Compound  Symmetry  Case  Functional  Remark  Result
H₃O⁺-mediated hydrolysis of the Si–C bond of the SiC or SiCO model cluster SiF₃-CH₂Si(OH)₃ in water  -  3 further explicit waters, etchant at 1 mol/L, associative path  ωB97M-V/SMD//B3LYP-D4  this method missed its lab check; probably too high, as the hydronium must stay beside the bond  Δ‡G at 25 °C (greatest increase from the reactants or any preceding local minimum) 184.9 kJ mol⁻¹; base-10 logarithm of the per-bond Eyring rate in s⁻¹ at 25 °C and an etchant concentration of 1 mol L⁻¹ -19.6; log_10 of the second-order transition-state theory rate constant per bond in M⁻¹ s⁻¹ (25 °C, dilute limit) -19.6
reactant complex of the gas-phase ligand exchange PtH(MeCp)(CH3)2 + BH3 → PtH2(MeCp)(CH3) + BH2CH3  -  singlet  ωB97X-D3(BJ)  -  entropy minus the summed entropies of the isolated reactants, all at 1 bar and 298 K -150.5 J/(mol K); Pt···B separation in the additional bonding contact between the reactants 2.59 Å; MBO(Pt–B) for the additional bond between reactants 1 and 2 0.20; H···B separation in the additional bonding contact between the reactants 1.48 Å; MBO(H–B) for the additional bond between reactants 1 and 2 0.32; q_Hirshfeld (first reactant fragment) 0.35 e
hexagonal La2O3  P-3m1  F on O's site next to a vacancy of La, charge -3, spin 1/2, on the O site with 4 La at a mean 2.39 Å, about Cs symmetry, nucleus: O with 4 La at 2.33 to 2.43 Å, 2.43 Å from the atom with the most spin, mean of 2 alike  DD-PBE0 on HSE06 geometries  -  isotropic ¹⁷O hyperfine constant A_iso -2.07 MHz; ¹⁷O anisotropic hfi parameter (A∥ − a)/2 -3.79 MHz; ¹⁷O quadrupolar coupling constant C_Q 1.01 MHz; spin density integrated over the atom's Voronoi cell 0.070 electrons
amorphous In-Ga oxide (In:Ga = 2:1)  -  O atom (bonded to 1 In and 3 Ga; 2.66 Å from the defect) at an O vacancy holding two H (charge +2; as one H on metal and a hydroxyl; the missing O was bonded to 1 In and 2 Ga; nearest metals Ga at 2.0 Å, Ga at 2.1 Å, In at 2.4 Å, In at 3.0 Å and Ga at 3.7 Å)  r2SCAN  such values missed their lab check; a learned potential made the glass  oxygen-17 quadrupolar coupling C_Q 2.18 MHz; quadrupolar asymmetry parameter η_Q 0.57
rock-salt MgO with 2 Ti in place of Mg and 4 Li in place of Mg in a 16 f.u. cell  -  lowest arrangement found, stress-free, space group C2/m  r²SCAN+rVV10  not checked against measurements  effective number of nearest neighbors around Mg 5.9; maximum magnesium offset with respect to its site in the ideal structure 0.07 Å; mean lithium–ligand distance 2.122 Å; length of the shortest bond to any lithium atom 2.020 Å; effective number of nearest neighbors around Li 5.7; maximum lithium offset with respect to its site in the ideal structure 0.13 Å
bilayer of HfSSe (S-Hf-Se from the bottom) on HfSSe (Se-Hf-S from the bottom) sliding from AcB CaB to AcB AbC stacking  -  sites lettered from the bottom, anions in capitals  r²SCAN+rVV10  this method missed its lab check  Frenkel–Kontorova soliton width for a shear wall 4.82 nm
oxygen vacancy with 2 incorporated fluorine atoms near the interface of amorphous Hf₀.₅Zr₀.₅O₂ on amorphous SiO₂  -  1.2 Å into the amorphous Hf0.5Zr0.5O2 from interface 1  r2SCAN  one site in one model; shallow levels aren't counted; includes a wider rearrangement of the stack  only stable charge state within the gap of amorphous Hf₀.₅Zr₀.₅O₂ 0.00 e
alpha-TeO₂  P4₁2₁2, No. 92  Agᵢ defect, with the pure elements as reservoirs  HSE06  a lower state may be missing; not checked against measurements  midgap formation energy 2.24 eV; most stable charge state with the Fermi level at midgap 1 e; ΔE_f(q = +3) with the Fermi energy at the VBM -0.48 eV; ΔE_f(q = +2) with the Fermi energy at the VBM -0.38 eV; ΔE_f(q = +1) with the Fermi energy at the VBM 0.14 eV; ΔE_f(q = -1) with the Fermi energy at the VBM 5.39 eV